Task: estimate the MACE-MPA-0 (machine-learned potential) result for BeFeCo2 (Fm-3m).
Answer: bulk modulus 196 GPa

Q: What does PET-OMat-S (machine-learned potential) give for ordered InP0.8As0.2 (R3m, #160)?
A: The bulk modulus is 56 GPa.

Q: What does MACE-MPA-0 (machine-learned potential) give for ordered Sn0.8Ge0.2S0.6Te0.4 (R3m, #160)?
A: The bulk modulus is 25 GPa.

Task: estimate the PET-OMAD-S (machine-learned potential) result for Hf3Ta3BC5 (Cm).
Answer: bulk modulus 257 GPa

Q: What does PBE give for Ga2AlN2P (Cm, #8)?
A: The bulk modulus is 120 GPa.

Q: What does PET-OMat-S (machine-learned potential) give for W2MoSi6 (I4/mmm, #139)?
A: The bulk modulus is 211 GPa.

Task: estimate the PBEsol result for LaYAl6 (P-6m2, #187).
Answer: bulk modulus 71 GPa

Q: What does PET-OMat-S (machine-learned potential) give for Li2Pd7Pt5Cd2 (I-42m)?
A: The bulk modulus is 148 GPa.

Task: estimate the MACE-MPA-0 (machine-learned potential) result for TaW2N3 (R32).
Answer: bulk modulus 444 GPa

Task: estimate the PET-OMAD-S+D3(BJ) (machine-learned potential) result for ordered BeBr0.5Cl1.5 (Cm, #8).
Answer: bulk modulus 13 GPa

Task: estimate the PET-OMat-S (machine-learned potential) result for ordered Mg0.25Zn0.75S0.25Se0.25Te0.5 (Pm, #6).
Answer: bulk modulus 47 GPa

Q: What does PET-MAD-S 1.6 (machine-learned potential) give for Hf5C2N3 (I4/mmm, #139)?
A: The bulk modulus is 222 GPa.

Q: What does PBEsol give for NaCl-type sodium hydride?
A: The bulk modulus is 24 GPa.
When NaH (Fm-3m) is measured, the bulk modulus is 19 GPa (NaCl).

Task: estimate the PBE result for VTaC2 (P4/mmm, #123).
Answer: bulk modulus 308 GPa

Task: estimate the MACE-MPA-0+D3(BJ) (machine-learned potential) result for KRbSn2O3 (R-3m, #166).
Answer: bulk modulus 25 GPa

Q: What does PBEsol give for Ga4AlN3P2 (R3m, #160)?
A: The bulk modulus is 125 GPa.

Q: What does SevenNet-l3i5 (machine-learned potential) give for BaSrHfTiO6 (F-43m)?
A: The bulk modulus is 162 GPa.

Task: estimate the PET-OMat-S (machine-learned potential) result for Cd4HgTe5 (Imm2).
Answer: bulk modulus 34 GPa

Q: What does SevenNet-l3i5 (machine-learned potential) give for Zn4SSeTe2 (Cm)?
A: The bulk modulus is 53 GPa.

Q: What does PBE give for Nb3Au (Pm-3n)?
A: The bulk modulus is 184 GPa.

Task: estimate the PET-MAD-S 1.6 (machine-learned potential) result for Pb2Si3Ge5 (C2).
Answer: bulk modulus 61 GPa

Q: What does MACE-MPA-0 (machine-learned potential) give for Hf2O2STe (P21)?
A: The bulk modulus is 114 GPa.

Task: estimate the PBEsol result for ordered Sc0.5In0.5N (P4/mmm, #123).
Answer: bulk modulus 194 GPa

Task: estimate the PET-OMAD-S (machine-learned potential) result for Li2SrGeS4 (I-42m).
Answer: bulk modulus 43 GPa